We ran hybrid DFT (HSE06) on tetragonal Zn3SnS4 (space group P4/mmm) and found that its formation energy is -0.50 eV/atom.

When K4CdP2 (space group R-3m) is calculated with DFT (LDA), the volume is 33.0 Å³/atom.

When orthorhombic ordered Mg0.25Zn0.25Cd0.5Te (space group Amm2) is calculated with DFT-PBEsol, the hole mass (harmonic mean over directions) is 0.205 m_e, the shear modulus (Hill average) is 15.07 GPa, the Young's modulus (Hill average) is 40.33 GPa, the highest zone-centre vibration of the computed cell is 256.6 cm⁻¹, the energy of mixing from MgZn3Te4 and MgCd3Te4 in the Amm2 structure is 5.488 meV/atom and the Poisson's ratio (Hill average) is 0.338.

When trigonal Cd4Zn2STe5 (space group P3m1) is calculated with DFT (LDA), the volume is 29.9 Å³/atom.

When cubic Pd3In (space group Pm-3m) is calculated with hybrid DFT (HSE06), the volume is 16.0 Å³/atom.

When orthorhombic Ti3Fe6In2Ga (space group Immm) is calculated with DFT-PBEsol, the energy of mixing from TiFe2In and TiFe2Ga in the Fm-3m structure is 7.679 meV/atom, the Poisson's ratio (Hill average) is 0.285, the longitudinal speed of sound in a polycrystal is 6.216 km/s, the transverse speed of sound in a polycrystal is 3.407 km/s and the elastic Debye temperature is 481.9 K.

When tetragonal Rb2CuF5 (space group P4/mmm) is calculated with hybrid DFT (HSE06) (remark: not the ground state), the elastic constant C44 is 12.78 GPa, the largest spin moment on one atom is 1.311 μB, the Poisson's ratio (Hill average) is 0.259, the longitudinal speed of sound in a polycrystal is 3.534 km/s, the transverse speed of sound in a polycrystal is 2.017 km/s and the elastic Debye temperature is 250.2 K.

We ran MACE-MPA-0 (machine-learned potential) on monoclinic CaCu2Sn2 (space group C2/m) and found that its shear modulus (Hill average) is 23.39 GPa, its Young's modulus (Hill average) is 61.88 GPa, its Poisson's ratio (Hill average) is 0.323, its longitudinal speed of sound in a polycrystal is 3.809 km/s, its transverse speed of sound in a polycrystal is 1.948 km/s and its elastic Debye temperature is 232.6 K.

When cubic AuAl (space group P2_13) (in the unit cell of PtAl) is calculated with DFT-PBEsol, the density of states within about 0.2 eV of the Fermi level is 0.185 states/eV per atom.

We ran r2SCAN+D3(BJ) on monoclinic SrOBr (space group C2/m) (external pressure of 6 GPa) and found that its calculated band gap is 3.02 eV.

When rhombohedral Ga4AlN4As (space group R3m) is calculated with DFT (LDA) (remark: doubtful: it includes the strain energy of another functional's geometry), the formation energy is -0.62 eV/atom.

We ran optB86b-vdW on Co4HfNbSi4 (space group Cmmm) (+0.8% uniaxial strain along [100]) and found that its density of states within about 0.2 eV of the Fermi level is 0.499 states/eV per atom.

We ran r2SCAN+rVV10 on Ti2SSe3 (space group P-3m1) and found that its lowest optical phonon at the zone centre (negative if imaginary) is 43.08 cm⁻¹.

When tetragonal ordered Y3CuAl0.5In1.5 (space group I4mm) is calculated with DFT-PBEsol, the density of states within about 0.4 eV of the Fermi level is 0.708 states/eV per atom, the shear modulus (Hill average) is 35.22 GPa, the Young's modulus (Hill average) is 90.28 GPa, the elastic constant C11 is 118.4 GPa, the elastic constant C12 is 27.68 GPa and the elastic constant C13 is 57.81 GPa.

When hexagonal V4AgCuC2 (space group P-6m2) is calculated with WC, the density of states within about 0.2 eV of the Fermi level is 0.722 states/eV per atom.

We ran DFT (r2SCAN) on trigonal VMo2 (space group P-3m1) and found that its volume is 14.8 Å³/atom.

We ran hybrid DFT (HSE06) on rhombohedral Na2InYI6 (space group R3) (in the unit cell of Na2InBiI6) and found that its calculated smallest direct gap is 3.555 eV.

When tetragonal HfTi2Pt4As4 (space group I-42m) is calculated with DFT (r2SCAN), the electron effective mass is 0.43 m_e.

We ran sX-LDA on NiSnSb (space group F-43m) and found that its volume is 19.9 Å³/atom.

We ran DFT (r2SCAN) on trigonal ordered Mg0.5Cd0.5S0.5Se0.5 (space group P3m1) ((0001) in-plane biaxial strain of +2%) and found that its static dielectric constant is 8.1.

We ran DFT-PBEsol on tetragonal MgScSe2 (space group P4/mmm) and found that its volume is 20.1 Å³/atom.

When rhombohedral ZrNb3C3 (space group R3m) (external pressure of 4.5 GPa) is calculated with DFT (r2SCAN), the change in volume is -1.937 %.

When orthorhombic Ba2SrO3 (space group Immm) (uniaxial strain ε = +3% along [010]) is calculated with DFT (r2SCAN), the volume is 20.2 Å³/atom.

When Zr4AsO2S (space group P-6m2) is calculated with DFT-PBEsol, the density of states within about 0.2 eV of the Fermi level is 0.691 states/eV per atom, the shear modulus (Hill average) is 59.48 GPa, the Young's modulus (Hill average) is 159.5 GPa, the elastic constant C11 is 209.6 GPa, the elastic constant C12 is 118.3 GPa and the elastic constant C13 is 154.5 GPa.

When SrSnZnSb2 (space group Cmc21) (on the lattice of BaSnZnSb2) is calculated with DFT (r2SCAN), the density of states within about 0.2 eV of the Fermi level is 0.077 states/eV per atom.

We ran PET-OMat-S (machine-learned potential) on hexagonal AuAg5 (space group P-62m) and found that its formation energy is -0.04 eV/atom.

When monoclinic ordered K1.5Na0.5Te2O5 (space group Pm) is calculated with AM05, the calculated band gap is 1.82 eV.

When Zr2HfN (space group Immm) (on the lattice of Zr2TiN) is calculated with DFT (r2SCAN), the density of states within about 0.2 eV of the Fermi level is 0.622 states/eV per atom, the mean Fermi velocity is 3.609 10⁵ m/s, the Drude plasma energy (mean over directions) is 4.093 eV and the resistivity times mean free path, ρλ (mean over directions) is 14.84 10⁻¹⁶ Ω m².

We ran hybrid DFT (HSE06) on tetragonal PbFe2S4 (space group I4/m) and found that its density is 4.444 g/cm³, its mean distance to the nearest neighbour is 2.360 Å, its lattice constant a is 7.631 Å and its mean distance from the Pb site to its 12 nearest neighbours is 3.642 Å.

When orthorhombic Sc3In2YN6 (space group Amm2) is calculated with DFT (r2SCAN), the volume is 12.4 Å³/atom.

We ran vdW-DF-cx on SrCa2SnO (space group P4/mmm) and found that its lowest optical phonon at the zone centre (negative if imaginary) is 93.79 cm⁻¹.

When TiCuAl6 (space group Fm-3m) is calculated with TM, the calculated band gap is 0.00 eV.